Computed values

According to r2SCAN, GaInZn2Zr2 (P-6m2, hexagonal) has a colour CIELAB (L*) of 74, a colour CIELAB (a*) of 3, a colour CIELAB (b*) of 3 and a colour CIELAB (C*) of 4.

According to r2SCAN, LaPdGa6 (P4/mmm) has a colour CIELAB (L*) of 79, a colour CIELAB (a*) of 1, a colour CIELAB (b*) of -1 and a colour CIELAB (C*) of 2.

At the r2SCAN level, Al2CrPd (P4/mmm, tetragonal) shows a colour CIELAB (L*) of 74, a colour CIELAB (a*) of 3, a colour CIELAB (b*) of -2 and a colour CIELAB (C*) of 4.

At the r2SCAN level, Ni3P4PdY2 (P-4m2, tetragonal) shows a colour CIELAB (L*) of 75, a colour CIELAB (a*) of 1, a colour CIELAB (b*) of -1 and a colour CIELAB (C*) of 1.

At the r2SCAN level, As2CuPtSr (P4/nmm, tetragonal) shows a colour CIELAB (L*) of 65, a colour CIELAB (a*) of 14, a colour CIELAB (b*) of 8 and a colour CIELAB (C*) of 16.

At the r2SCAN level, Al4AuPt (P4/mmm, tetragonal) shows a colour CIELAB (L*) of 92, a colour CIELAB (a*) of -12, a colour CIELAB (b*) of 50 and a colour CIELAB (C*) of 52.

At the r2SCAN level, AuGdIn (P-62m, hexagonal) shows a colour CIELAB (L*) of 78, a colour CIELAB (a*) of 3, a colour CIELAB (b*) of 7 and a colour CIELAB (C*) of 8.

At the r2SCAN level, AgCu4Sr (F-43m, cubic) shows a colour CIELAB (L*) of 80, a colour CIELAB (a*) of 1, a colour CIELAB (b*) of 0.00 and a colour CIELAB (C*) of 1.

At the r2SCAN level, Fe5Pd (Cmmm, orthorhombic) shows a colour CIELAB (L*) of 78, a colour CIELAB (a*) of 1, a colour CIELAB (b*) of 2 and a colour CIELAB (C*) of 3.

According to r2SCAN, Ag3Ga2Sn (Cmcm, orthorhombic) has a colour CIELAB (L*) of 90, a colour CIELAB (a*) of 1, a colour CIELAB (b*) of 3 and a colour CIELAB (C*) of 4.

According to r2SCAN, Rh3Si2Sm (P6/mmm, hexagonal) has a colour CIELAB (L*) of 83, a colour CIELAB (a*) of -7, a colour CIELAB (b*) of 20 and a colour CIELAB (C*) of 21.

According to r2SCAN, N5Sc8 (R-3m, rhombohedral) has a colour CIELAB (L*) of 63, a colour CIELAB (a*) of 7, a colour CIELAB (b*) of 11 and a colour CIELAB (C*) of 12.

According to r2SCAN, GeSbZr (P4/nmm, tetragonal) has a colour CIELAB (L*) of 76, a colour CIELAB (a*) of 0.00, a colour CIELAB (b*) of -2 and a colour CIELAB (C*) of 2.

According to r2SCAN, Ca5Ge6Ni6 (Im-3m, cubic) has a colour CIELAB (L*) of 76, a colour CIELAB (a*) of -2, a colour CIELAB (b*) of 12 and a colour CIELAB (C*) of 13.

At the r2SCAN level, ScZr2Rh5 (Pbam) shows a colour CIELAB (L*) of 78, a colour CIELAB (a*) of 2, a colour CIELAB (b*) of 2 and a colour CIELAB (C*) of 3.

According to r2SCAN, Sc3Rh2Ga4 (C2/m) has a colour CIELAB (L*) of 76, a colour CIELAB (a*) of 2, a colour CIELAB (b*) of 4 and a colour CIELAB (C*) of 4.

According to r2SCAN, AlMnNi6 (P4/mmm, tetragonal) has a colour CIELAB (L*) of 84, a colour CIELAB (a*) of -1, a colour CIELAB (b*) of 1 and a colour CIELAB (C*) of 1.

At the r2SCAN level, ErAuPb (F-43m) shows a colour CIELAB (L*) of 80, a colour CIELAB (a*) of -1, a colour CIELAB (b*) of 3 and a colour CIELAB (C*) of 3.

At the r2SCAN level, Cd3Pb3Th2 (Pmmm, orthorhombic) shows a colour CIELAB (L*) of 82, a colour CIELAB (a*) of 0.00, a colour CIELAB (b*) of 7 and a colour CIELAB (C*) of 7.

According to r2SCAN, Fe7N2Pt (Fm-3m, cubic) has a colour CIELAB (L*) of 76, a colour CIELAB (a*) of -1, a colour CIELAB (b*) of 2 and a colour CIELAB (C*) of 2.

At the r2SCAN level, Cu2IrLa2 (C2/m, monoclinic) shows a colour CIELAB (L*) of 76, a colour CIELAB (a*) of 1, a colour CIELAB (b*) of 1 and a colour CIELAB (C*) of 2.

According to r2SCAN, CoMnPtTi (F-43m, cubic) has a colour CIELAB (L*) of 80, a colour CIELAB (a*) of -1, a colour CIELAB (b*) of 1 and a colour CIELAB (C*) of 2.

At the r2SCAN+U level, AtNiO6Tl (P312, trigonal) shows a colour CIELAB (L*) of 53, a colour CIELAB (a*) of 0.00, a colour CIELAB (b*) of -2 and a colour CIELAB (C*) of 2.

According to r2SCAN, Ni2PdSe4 (P-1, triclinic) has a colour CIELAB (L*) of 80, a colour CIELAB (a*) of -1, a colour CIELAB (b*) of 7 and a colour CIELAB (C*) of 7.